Task: estimate the r2SCAN+rVV10 result for antipolar orthorhombic (Pbca) Hf0.5Zr0.5O2 with Al on 12.5% of the cation sites and W on 6.25% of the cation sites (stress-free, one quasi-random Hf13Zr13Al4W2O64 cell).
Answer: mean Al charge state from Bader partitioning, positive for electron loss 2.59 e, mean Hf charge state from Bader partitioning, positive for electron loss 2.73 e, mean Zr charge state from Bader partitioning, positive for electron loss 2.68 e, mean W charge state from Bader partitioning, positive for electron loss 3.13 e and mean O charge state from Bader partitioning, positive for electron loss -1.36 e

Task: estimate the DFT-HSE06 result for V_O defect in the interface region of a-La2O3 on a-HfO2 (at a depth of 1.5 Å in amorphous La2O3 from interface 2, with 1 Hf and 2 La nearest neighbors) (remark: one site in one model; this method missed its lab check).
Answer: isotropic 177Hf hyperfine parameter at the most spin-polarized atom in charge state +1 254.2 MHz